Calculated properties

Q: What does LAK on r²SCAN geometries give for an In atom (bonded to 5 O; 3.38 Å from the defect) at an O vacancy holding one H (charge -1; as H on metal; the missing O was bonded to 2 In and 1 Ga; nearest metals Ga at 2.1 Å, Ga at 2.3 Å, In at 2.6 Å, In at 2.8 Å and In at 3.5 Å) in glassy InGaZnO4 (remark: such values missed their lab check, which had only other elements; a learned potential made the glass; it may ionize in a larger cell; metals trap two of the electrons, and in HSE06 such forms are almost never as stable as charge +1)?
A: The QCC C_Q for In-115 is -239 MHz.

Q: What does HSE06 on r²SCAN geometries give for an In atom (bonded to 5 O; to 6 O without the defect; 3.41 Å from the defect) at interstitial H (charge -1; as a hydroxyl; nearest metals In at 2.7 Å, In at 2.9 Å, In at 2.9 Å, In at 3.0 Å and In at 3.2 Å) in glassy In2O3 (remark: such values missed their lab check, which had only other elements; a learned potential made the glass; the structure isn't a minimum in HSE06; it may ionize in a larger cell; metals trap two of the electrons, and in HSE06 such forms are almost never as stable as charge +1; includes a lasting rearrangement of the glass)?
A: The QCC C_Q for In-115 is 235 MHz.

Task: estimate the LAK on r²SCAN geometries result for an In atom (bonded to 5 O; 2.98 Å from the defect) at interstitial H (charge +1; as a hydroxyl; nearest metals In at 2.7 Å, Ga at 2.7 Å, In at 2.7 Å, In at 2.8 Å and In at 2.9 Å) in amorphous In-Ga-Zn oxide (In:Ga:Zn = 4:1:1) (remark: such values missed their lab check, which had only other elements; a learned potential made the glass).
Answer: QCC C_Q for In-115 -286 MHz

Task: estimate the r²SCAN result for an In atom (bonded to 5 O; 3.70 Å from the defect) at interstitial H (charge +1; as a hydroxyl; nearest metals Zn at 2.3 Å, Zn at 2.6 Å, Zn at 2.7 Å, In at 2.8 Å and In at 2.8 Å) in amorphous phase of In-Ga-Zn-O with 4:2:3 cation stoichiometry (remark: such values missed their lab check, which had only other elements; a learned potential made the glass).
Answer: QCC C_Q for In-115 126 MHz and ηQ 0.46

Q: What does LAK on r²SCAN geometries give for an In atom (bonded to 5 O; 3.77 Å from the defect) at an O vacancy (charge 0; the missing O was bonded to 2 In and 1 Ga; nearest metals In at 1.7 Å, In at 2.3 Å, Ga at 2.4 Å, Ga at 3.1 Å and Zn at 3.5 Å) in amorphous phase of In-Ga-Zn-O with 3:1:2 cation stoichiometry (remark: such values missed their lab check, which had only other elements; a learned potential made the glass; it may ionize in a larger cell)?
A: The QCC C_Q for In-115 is -315 MHz.

Q: What does LAK on r²SCAN geometries give for an In atom (bonded to 5 O; 2.87 Å from the defect) at interstitial H (charge +1; as a hydroxyl; nearest metals Zn at 2.5 Å, In at 2.6 Å, In at 2.7 Å, In at 2.9 Å and In at 3.2 Å) in amorphous In-Ga-Zn oxide (In:Ga:Zn = 2:1:1) (remark: such values missed their lab check, which had only other elements; a learned potential made the glass)?
A: The QCC C_Q for In-115 is -178 MHz.